With r²SCAN, we obtain for a Mo substitutional on vanadium (Mo_V) in L10 VIr (space group P4/mmm) (1/16 substitution) a density of states within about 0.4 eV of the Fermi level of 0.963 states/eV per atom. Calculations on a neutral missing Ta atom (v_Ta) in orthorhombic GaTaO₄ (space group Pnc2) (24-atom simulation cell, with respect to the elemental phases) with HSE (remark: doubtful: it includes the strain energy of another functional's geometry) yield a formation energy of 18.4 eV. With GGA-PBEsol, we obtain for a neutral missing Y atom (v_Y) in trigonal Mg₃Y₃PdGa₂ (space group P31m) (27-atom simulation cell, with respect to the elemental phases) a formation energy of 3.4 eV. Calculations on the (101) surface of Mn2Co4Ga2C (space group I4/mmm) (8.4 Å film) with PET-OMat-S (machine-learned potential) yield a surface energy of 1.8 J/m². With SCAN+rVV10, we obtain for a C substitutional on Si (C_Si) in orthorhombic HfWSi (space group Pnma) (1/8 substitution) (remark: doubtful: it includes the strain energy of another functional's geometry) a substitution energy of 2.1 eV. Calculations on the (10-10) surface of WRh3 (space group P63/mmc) (14.1 Å film) with r2SCAN+SOC yield a density of states within about 0.2 eV of the Fermi level of 0.816 states/eV per atom. With r2SCAN+SOC, we obtain for a Re substitutional on Si (Re_Si) in C54 TiSi₂ (1/24 substitution) a density of states within about 0.4 eV of the Fermi level of 0.380 states/eV per atom. Calculations on UCuO4 (space group P21/c) with LDA yield a density of states within about 0.4 eV of the Fermi level of 0.400 states/eV per atom. With r²SCAN, we obtain for a neutral N vacancy (site 2 of 3) in In2Al4N3P3 (space group P3m1) (48-atom cell) (remark: doubtful: the moment doesn't fit the electron count, so bands are partly filled on this k-mesh) a net spin moment of the cell of 0.778 μB and a largest spin moment on one atom of 0.036 μB. Calculations on a Sn substitutional on Ga (Sn_Ga) in tetragonal MnCu₂Ga (space group P4/mmm) (1/8 substitution) with r2SCAN+rVV10 yield a substitution energy of 0.6 eV. Calculations on tetragonal Pt₄Cu₃ (space group I4/mmm) with r²SCAN yield a density of states within about 0.2 eV of the Fermi level of 0.967 states/eV per atom. Calculations on a Cl substitutional on S (Cl_S) (site 4 of 4) in trigonal MgZn₂S₂Se (space group P3m1) (1/16 substitution) with WC (remark: doubtful) yield a net spin moment of the cell of 0.001 μB and a largest spin moment on one atom of 0.000 μB. Calculations on a P substitutional on S (P_S) (site 1 of 5) in a sheet of TiSn₄S₅Se₅ (1/10 substitution) with LDA yield a work function of 6.1 eV. With r²SCAN, we obtain for Hf substituting for Ti in A15 Ti3Ir (space group Pm-3n) (1 in 24) a lattice constant a of 5.013 Å, a mean distance from the doped site to its 14 nearest neighbours of 2.951 Å and a change in volume per atom of 1.033 %. Calculations on an Ag substitutional on Au (Ag_Au) (next to 12 Pd) in monoclinic Pd₈Au₃ (space group C2/m) (1/9 substitution) with HSE (remark: doubtful: the cells may differ in a second way, such as a distortion that only some of them made, so their differences needn't come from the stated change) yield a substitution energy of 0.0 eV. Calculations on a neutral As antisite on the Al site (As_Al) (next to 4 As) in orthorhombic InAlPAs (space group Pmm2) (32-atom simulation cell, with respect to the elemental phases) with SevenNet-l3i5 (machine-learned potential) yield a formation energy of 1.5 eV. With HSE, we obtain for a (100)-oriented tetragonal BaAg₂GaGe surface (space group P4/nmm) (6.8 Å thick film) a calculated band gap of 0.0 eV. Calculations on tetragonal SrPtAl₆ (space group P4/mmm) with r²SCAN (remark: doubtful) yield a density of states within about 0.4 eV of the Fermi level of 0.254 states/eV per atom. With r²SCAN, we obtain for Tl5Te2Br (space group I4/mcm) a lattice constant a of 9.125 Å and a lattice constant c of 13.17 Å. With PET-MAD-S 1.6 (machine-learned potential), we obtain for a (110)-oriented tetragonal MgSc₃Ru₂ surface (space group P4/mmm) (9.1 Å thick film) a surface energy of 1.7 J/m². With r²SCAN, we obtain for rhombohedral HfNbV₂C₄ (space group R3m) a formation energy of -0.7 eV per atom. Calculations on a Fe substitutional on Al (Fe_Al) (site 2 of 2) in monoclinic ordered In₀.₇₅Al₀.₂₅As (space group Cm) (1/6 substitution) with PET-OMat-S (machine-learned potential) yield a substitution energy of 2.1 eV. With MS1, we obtain for a (100)-oriented orthorhombic ZrNiSi surface (space group Imm2) (5.9 Å thick film) a density of states within about 0.2 eV of the Fermi level of 0.724 states/eV per atom. With TM, we obtain for Sn substituting for Mg in Sr2MgAg (space group P4/mmm) (1 in 8) (remark: doubtful: it includes the strain energy of another functional's geometry) a substitution energy of -1.6 eV. Calculations on a (110)-oriented cubic Rh₂NiAl surface (space group Fm3̄m) (4.2 Å thick film) with HSE yield a work function of 4.7 eV. With HSEsol, we obtain for a Be substitutional on Si (Be_Si) in hexagonal Y₅Si₃ (space group P6₃/mcm) (1/18 substitution) a density of states within about 0.4 eV of the Fermi level of 0.453 states/eV per atom. With revTPSS, we obtain for the (010) surface of MgHg2S3 (space group Imm2) (18.4 Å film) (remark: doubtful: it includes the strain energy of another functional's geometry) a surface energy of 0.2 J/m². With TM, we obtain for a Pt substitutional on Pd (Pt_Pd) (4-fold site) in tetragonal Ca₂MgPd₃As₄ (space group P4̄m2) (1/12 substitution) (remark: doubtful: it includes the strain energy of another functional's geometry) a substitution energy of 0.1 eV. With r2SCANh, we obtain for Ag2InBSe4 (space group I-4) a calculated widest gap near the Fermi level of 1.530 eV and a calculated gap between filled and empty levels of 1.530 eV. With HSE03, we obtain for cubic MnPdCu₄ (space group F4̄3m) a density of states within about 0.4 eV of the Fermi level of 0.302 states/eV per atom, a spin polarisation near the Fermi level of -8.01 % and a largest spin moment on one atom of 4.538 μB. With MGGAC, we obtain for a (101̄0)-oriented hexagonal ThNiAl surface (space group P6̄2m) (18.0 Å thick film) a work function of 2.9 eV. Calculations on an Au substitutional on Ga (Au_Ga) in hexagonal YGaO₃ (space group P6₃cm) (1/6 substitution) with r²SCAN yield a calculated widest gap near the Fermi level of 1.990 eV and a calculated gap between filled and empty levels of 1.990 eV.